cyclo-C(CH2CH3)CH2CH2CH2CH_ads at the Ru(0001) surface
functional: rev-vdW-DF2
remark: this method missed its lab check
E_ads (negative if bound): -1.59 eV
formation energy referenced to gas-phase CH4 and H2: 4.29 eV

Cl2 adsorbed on α-quartz SiO2(0001) with 9.7 geminal silanols per nm², coverage 0.70 per nm², intact
functional: r2SCAN+rVV10
remark: this method missed its lab check
adsorption energy E_ads (negative = exothermic): -0.28 eV

CH3I adsorbed on Mo(110)
functional: RPBE//rev-vdW-DF2
remark: the same calculation in rev-vdW-DF2 missed its lab check
E_ads (negative if bound): -0.58 eV
energy of formation from CH4(g), HI(g) and H2(g): 0.16 eV

HF adsorbed on amorphous Si3N4 with 4.3 NH2 and 4.3 NH per nm², coverage 0.86 per nm², intact
functional: CCSD(T)-corrected RPA+rSE//r2SCAN+rVV10
remark: not checked against measurements; one small patch, and a learned potential made the glass; the surface is metastable, as it has a lower form
adsorption energy E_ads (negative = exothermic): -0.83 eV

C2H2 adsorbed on Mo/Si-terminated tetragonal MoSi2(110)
functional: rev-vdW-DF2
remark: this method missed its lab check
E_ads (negative if bound): -3.12 eV
formation energy referenced to gas-phase CH4 and H2: 1.38 eV

SiCl4 on clean monoclinic HfO2(-111), molecular adsorption, coverage 0.76 nm⁻²
functional: RPA+rSE@PBEsol//r2SCAN+rVV10
remark: not checked against measurements; at best metastable, as a reacted form is lower in r2SCAN+rVV10
adsorption energy E_ads (negative = exothermic): -1.74 eV

SiMe3(OH) adsorbed on bare Rh(111), molecular adsorption, coverage 1.01 nm⁻²
functional: r2SCAN+rVV10
remark: this method missed its lab check
adsorption energy E_ads (negative = exothermic): -1.04 eV

hexafluoroacetylacetone (enol) adsorbed on bare Si(100), with buckled dimers (p(2×2)), molecular adsorption, coverage 0.85 nm⁻²
functional: ωB97M-V//r2SCAN+rVV10
remark: the same calculation in r2SCAN+rVV10 missed its lab check
adsorption energy E_ads (negative = exothermic): -3.53 eV

SiH4 adsorbed on Ge(100)-(2×1), with one Cl on each dimer atom, coverage 0.78 per nm², intact
functional: RPA@PBEsol//r2SCAN+rVV10
remark: not checked against measurements
adsorption energy E_ads (negative = exothermic): -0.11 eV

SiF4 on Si-terminated tetragonal WSi2(112)
functional: RPBE//rev-vdW-DF2
remark: the same calculation in rev-vdW-DF2 missed its lab check
E_ads (negative if bound): 0.08 eV
energy of formation from HF(g), SiH4(g) and H2(g): -4.55 eV

ZrCp(NMe2)3 adsorbed on bare C54-TiSi2(001), coverage 0.64 per nm², intact
functional: r2SCAN+rVV10
remark: not checked against measurements; the thin slab distorts; the surface is metastable, as it has a lower form; at best metastable, as a reacted form is lower in r2SCAN+rVV10
adsorption energy E_ads (negative = exothermic): -2.49 eV

ZnEt2 adsorbed on hydroxylated wurtzite ZnO(0001), with 5.6 bridging OH per nm², molecular adsorption, coverage 0.92 nm⁻²
functional: RPBE-D3//r2SCAN+rVV10
remark: not checked against measurements; the slab has an unscreened polarization field; at best metastable, as a reacted form is lower in r2SCAN+rVV10; a bond of the surface opens
adsorption energy E_ads (negative = exothermic): -1.33 eV

atomic O adsorbed on hydroxylated α-Al2O3(0001), with 5.1 terminal OH and 5.1 bridging OH per nm², areal density of adsorbates: 0.73 nm⁻²
functional: ωB97M-V//r2SCAN+rVV10
remark: not checked against measurements; a bond of the surface opens
adsorption energy E_ads (negative = exothermic): -1.65 eV
E_ads (vs. ½ O2): 1.03 eV

SiI3CH3 adsorbed on Si-terminated ZrSi2(021) (axes c < a < b)
functional: r2SCAN+rVV10//rev-vdW-DF2
remark: the same calculation in rev-vdW-DF2 missed its lab check
E_ads (negative if bound): -0.74 eV
ΔEf [CH4(g)/SiH4(g)/HI(g)/H2(g) reference]: -2.78 eV

Co(iPr-amd)2 adsorbed on Co(0001), iPr-amd: N,N'-diisopropylacetamidinate
functional: optB88-vdW//rev-vdW-DF2
remark: the same calculation in rev-vdW-DF2 missed its lab check
E_ads (negative if bound): -3.23 eV
reaction energy to form it from solid cobalt and gaseous CH4, NH3 and H2: 11.66 eV

BuSH adsorbed on bare TiN(100), molecular adsorption, coverage 0.86 nm⁻²
functional: vdW-DF2
remark: the same calculation in r2SCAN+rVV10 missed its lab check
adsorption energy E_ads (negative = exothermic): -0.79 eV